[r2SCAN+rVV10] EtOH adsorbed on fluorinated MgO(111), with 13.1 bridging F per nm², intact molecule, surface coverage 1.09 nm^-2: net Bader charge on the adsorbate = 0.01 e, vacuum level shift on adsorption = -0.18 eV
[HSE06 on r2SCAN geometries] amorphous In-Ga oxide (In:Ga = 3:1), O atom (bonded to 2 In and 1 Ga; to 3 In and 1 Ga without the defect; 3.36 Å from the defect) at interstitial H (charge +1; as a hydroxyl; nearest metals In at 2.7 Å, In at 2.7 Å, In at 2.8 Å, In at 2.9 Å and In at 3.0 Å) (remark: such values missed their lab check; a learned potential made the glass; includes a lasting rearrangement of the glass): quadrupole coupling C_Q of ¹⁷O = 3.88 MHz